Simulation summary

Zr4P2SeS3 [Pm] / HSE03+SOC (remark: doubtful: it includes the strain energy of another functional's geometry) / ΔE_mix vs. R3̄m Zr₂PS₂ and R3̄m Zr₂PSe₂ 0.540 meV atom⁻¹